## (001) tetragonal TiVN2 surface [I41/amd, no. 141]
r²SCAN results
work function: 3.01 eV

## (102) tetragonal FePd6Au surface [I41/amd, no. 141]
r²SCAN results
work function: 5.04 eV

## orthorhombic NiGe [Pnma], (111) surface, no spin
r²SCAN results
work function: 4.66 eV

## (104) tetragonal MnCo3Ga4 surface [P4/mmm, no. 123]
r²SCAN results
work function: 4.58 eV

## Mn3Sn [Pm-3m], (111) surface
r²SCAN results
work function: 4.16 eV

## (211) tetragonal NbFe4Si2 surface [P42/mnm, no. 136]
r²SCAN results
work function: 4.44 eV

## RbAgF3 [Pm-3m], (210) surface
r²SCAN results
work function: 5.34 eV

## (110) tetragonal Zr5Os3C surface [P4/mmm, no. 123]
r²SCAN results
work function: 4.19 eV

## (110) tetragonal Mn4Cu surface [I4/mmm, no. 139]
r²SCAN results
work function: 4.59 eV

## (110) cubic Ti2VGa surface [Fm-3m, no. 225]
r²SCAN results
work function: 4.38 eV

## Ni2B [I4/mcm], (332) surface, no spin
r²SCAN results
work function: 5.06 eV

## (001) orthorhombic Nb2WCoB3 surface [Cmcm, no. 63]
r²SCAN results
work function: 4.22 eV

## (10-10) hexagonal Mn2GeC surface [P63/mmc, no. 194]
GGA-PBEsol results
work function: 4.48 eV

## Rh2MnSi [Fm-3m], (211) surface
r²SCAN results
work function: 4.23 eV

## TcAlC2 [P63/mmc], (10-13) surface
r²SCAN results
work function: 4.51 eV

## (100) monoclinic Sr4Ni2O7 surface [C2/m, no. 12]
r²SCAN results
work function: 3.14 eV